Simulation summary

## triclinic CsBrCl4 (space group No. 2)
an independent-particle absorption spectrum (r²SCAN+rVV10, shifted to HSE06's gap) results
birefringence Δn at 589 nm: 0.676
refractive index n (λ = 589 nm): 2.06
calculated absorption onset relative to the band gap: 0.26 eV